DFT results

According to DFT-r2SCAN, PdAu2Sb4 (space group C2/m) has an interband ε2 at 0.5 eV of 92, an interband ε2 at 0.75 eV of 59, an interband ε2 at 1 eV of 51, an interband ε2 at 1.25 eV of 50, an interband ε2 at 1.5 eV of 40 and an interband ε2 at 2 eV of 25.
At the DFT-r2SCAN level, La2ScIr4Ga3 (space group P-4m2) shows an interband ε2 at 0.5 eV of 55, an interband ε2 at 0.75 eV of 18, an interband ε2 at 1 eV of 20, an interband ε2 at 1.25 eV of 26, an interband ε2 at 1.5 eV of 23 and an interband ε2 at 2 eV of 19.
According to DFT-r2SCAN, Mg13Al16 (space group I-43m) has an interband ε2 at 3 eV of 7.0 and an interband ε2 at 5 eV of 1.3.
According to DFT-r2SCAN, Ba2SrMg (space group P4mm) has an interband ε2 at 0.5 eV of 46, an interband ε2 at 0.75 eV of 41, an interband ε2 at 1 eV of 25, an interband ε2 at 1.25 eV of 20, an interband ε2 at 1.5 eV of 15 and an interband ε2 at 2 eV of 7.9.
At the DFT-r2SCAN level, V2WRh5 intermetallic (space group Pbam) shows an interband ε2 at 3 eV of 25 and an interband ε2 at 5 eV of 8.8.
At the DFT-r2SCAN level, calcium iridium zinc germanide (Ca2Ir3ZnGe4) (space group P-4m2) shows an interband ε2 at 3 eV of 8.0 and an interband ε2 at 5 eV of 6.5.
According to DFT-r2SCAN, NiPdSn (space group P21/m) has an interband ε2 at 0.5 eV of 67, an interband ε2 at 0.75 eV of 48, an interband ε2 at 1 eV of 34, an interband ε2 at 1.25 eV of 32, an interband ε2 at 1.5 eV of 31 and an interband ε2 at 2 eV of 18.
According to DFT-r2SCAN, zirconium nickel antimonide (Zr5NiSb3) (space group P63/mcm) has an interband ε2 at 0.5 eV of 55, an interband ε2 at 0.75 eV of 41, an interband ε2 at 1 eV of 31, an interband ε2 at 1.25 eV of 25, an interband ε2 at 1.5 eV of 20 and an interband ε2 at 2 eV of 19.
At the DFT-r2SCAN level, Ca2Pt4CuSn3 intermetallic (space group P-4m2) shows an interband ε2 at 0.5 eV of 78, an interband ε2 at 0.75 eV of 38, an interband ε2 at 1 eV of 25, an interband ε2 at 1.25 eV of 28, an interband ε2 at 1.5 eV of 22 and an interband ε2 at 2 eV of 12.
At the DFT-r2SCAN level, potassium nickel arsenide (K2Ni12As7) (space group P-6) shows an interband ε2 at 3 eV of 8.9 and an interband ε2 at 5 eV of 6.3.
At the DFT-r2SCAN level, La8Cu2Al intermetallic (space group C2/m) shows an interband ε2 at 3 eV of 8.8 and an interband ε2 at 5 eV of 4.5.
According to DFT-r2SCAN, CrCoRh4Ga2 intermetallic (space group P4/mmm) has an interband ε2 at 0.5 eV of 26, an interband ε2 at 0.75 eV of 33, an interband ε2 at 1 eV of 41, an interband ε2 at 1.25 eV of 41, an interband ε2 at 1.5 eV of 36 and an interband ε2 at 2 eV of 26.
According to DFT-r2SCAN, Ag3Zn4Ga2 intermetallic (space group P3m1) has an interband ε2 at 3 eV of 8.0 and an interband ε2 at 5 eV of 2.5.
According to DFT-r2SCAN, Nb3Mo5 intermetallic (space group Im-3m) has an interband ε2 at 0.5 eV of 30, an interband ε2 at 0.75 eV of 31, an interband ε2 at 1 eV of 32, an interband ε2 at 1.25 eV of 33, an interband ε2 at 1.5 eV of 32 and an interband ε2 at 2 eV of 25.
According to DFT-r2SCAN, Mg6RhCu2 intermetallic (space group P-3m1) has an interband ε2 at 3 eV of 6.9 and an interband ε2 at 5 eV of 3.3.
At the DFT-r2SCAN level, IrSnBi intermetallic (space group F-43m) shows an interband ε2 at 0.5 eV of 50, an interband ε2 at 0.75 eV of 17, an interband ε2 at 1 eV of 17, an interband ε2 at 1.25 eV of 20, an interband ε2 at 1.5 eV of 25 and an interband ε2 at 2 eV of 19.